Calculated properties

Calculations on the electron-induced ion-pair dissociation of gaseous C7F8 into CF3⁺ and C6F5⁻ (parent molecule: octafluorotoluene) with B2GP-PLYP-D3(BJ)//ωB97X-D3(BJ) (remark: not checked against measurements) yield a thermodynamic threshold (T = 0 K) of 10.44 eV.
Calculations on the electron-induced dipolar dissociation of gaseous LuOF into F⁻ and LuO⁺ with ωB97M-V//ωB97X-D3(BJ) (remark: not checked against measurements) yield a thermodynamic threshold (T = 0 K) of 9.19 eV.
With r2SCAN+rVV10 on r2SCAN geometries, we obtain for cleavage on the (311) plane of Ir [Fm-3m] (cut between atomic planes 1.16 Å apart) (remark: not checked against measurements) a relaxed cleavage energy (sum over both faces, 1×1 cell) of 7.16 J m⁻², a rigid W_sep (both faces together, unrelaxed) of 7.66 J m⁻² and a σ_max of the rigid traction–separation curve (estimated at the r²SCAN peak position) of 44.1 GPa.
Calculations on an In atom (neighbours O at 2.09, 2.20, 2.24, 2.27 and 2.31 Å; nearest metal Zn at 2.96 Å; 1.83 Å from the defect) at an O vacancy holding one H (charge 0; as H on metal; the missing O was bonded to 2 In, 1 Ga and 1 Zn; nearest metals In at 1.7 Å, In at 1.8 Å, Ga at 2.5 Å, Zn at 2.6 Å and Zn at 3.2 Å) in amorphous In-Ga-Zn-O (In:Ga:Zn = 2:1:3) with r²SCAN (remark: not checked against measurements; a learned potential made the glass; this method's Ga and In couplings were 30 to 70% too small in two measured radicals; the isotropic part lacks core polarization; this form is never the stable one in HSE06) yield an a_iso(¹¹⁵In) of 1415 MHz, a ¹¹⁵In HFCC (smallest-magnitude principal component) of 1352 MHz, a principal value of A(¹¹⁵In) with the second-largest magnitude of 1357 MHz and a ¹¹⁵In HFCC (largest-magnitude principal component) of 1537 MHz.
With LAK on r2SCAN geometries, we obtain for an O atom (bonded to 1 In and 2 Ga; 3.74 Å from the defect) at interstitial H (charge +1; as a hydroxyl; nearest metals Zn at 2.2 Å, Zn at 2.4 Å, In at 2.5 Å, Ga at 2.7 Å and Ga at 2.8 Å) in amorphous InGaZnO4 (remark: such values missed their lab check; a learned potential made the glass) a C_Q (e²qQ/h) of ¹⁷O of 4.07 MHz.
Calculations on solid Mo(C6H6)(CO)3 (molecular crystal, space group P21/m, 2 formula units per primitive cell) with r2SCAN-D4//rev-vdW-DF2 (remark: the same calculation in rev-vdW-DF2 missed its lab check on differences between like compounds) yield a static-lattice sublimation energy of 107.4 kJ mol⁻¹, a ΔH_sub(298 K) of 100.4 kJ mol⁻¹ and a DFT-D4 dispersion term in the electronic sublimation energy of 48.3 kJ mol⁻¹.
With scalar-relativistic r2SCAN, we obtain for the isolated neutral Mg–Tc diatomic system (for the lowest-energy unrestricted determinant found) a net number of unpaired spins at a separation of 0.5 Å of 1, a net number of unpaired spins at a separation of 0.6 Å of 1, a net number of unpaired spins at a separation of 0.8 Å of 3, a net number of unpaired spins at a separation of 1 Å of 1, a net number of unpaired spins at a separation of 1.1 Å of 1 and a net number of unpaired spins at a separation of 1.2 Å of 1.
With rev-vdW-DF2, we obtain for CH3CH2CH2(ads) on Al-terminated CuAl2(001), θ phase a net charge of the adsorbed species by Bader analysis of -0.72 e, a work function change upon adsorption at one adsorbate per 1.46 nm² of 0.04 eV and a highest harmonic vibrational frequency of the adsorbate of 2999 cm⁻¹.
With r2SCAN on r2SCAN+rVV10 geometries, we obtain for a surface Ni atom (bonded to 6 Al and 4 Ni, and to O of the adsorbate; 0.1 Å below the adsorbate-free surface's top heavy atom) beside adsorbed atomic O on clean (110) surface of NiAl (1.08 nm⁻² coverage) a ground-state Bader charge of Ni of -1.12 e and a QTAIM charge of Ni in the presence of the core hole, including the hole's charge of -0.48 e.
With r2SCAN+rVV10, we obtain for a full inhibitor layer of ethanol (bound by EtOH → C2H5O* + ½ H2) on bare Pt(111) (1.67 nm² cell, 4.2 molecules per nm²) (remark: this method missed its lab check on layers' densities and losses) a mean reaction energy per molecule of -0.63 eV and a ΔE for re-adding the most weakly bound molecule to the layer of -0.33 eV.
With LAK on r2SCAN geometries, we obtain for an In atom (bonded to 6 O; 3.83 Å from the defect) at an O vacancy holding one H (charge -1; as H on metal; the missing O was bonded to 1 In, 1 Ga and 2 Zn; nearest metals In at 1.4 Å, In at 2.1 Å, In at 2.1 Å, Zn at 3.0 Å and Ga at 3.4 Å) in amorphous In-Ga-Zn-O (In:Ga:Zn = 4:2:3) (remark: such values missed their lab check, which had only other elements; a learned potential made the glass; metals trap two of the electrons, and in HSE06 such forms are almost never as stable as charge +1) a ¹¹⁵In quadrupolar coupling constant C_Q of -271 MHz.
With HSE06-D3(BJ)//r2SCAN+rVV10, we obtain for the reaction Al* + 3 F* + 2 Hacac(g) → Al vacancy + AlF(acac)2(g) + 2 HF(g) at a top Al atom (originally bonded to 5 F) on alpha-AlF3(11-20) (periodic surface cell, 1.39 nm² in area) (remark: r2SCAN+rVV10 missed its lab check on which materials etch) a net reaction energy per atom removed of 2.81 eV.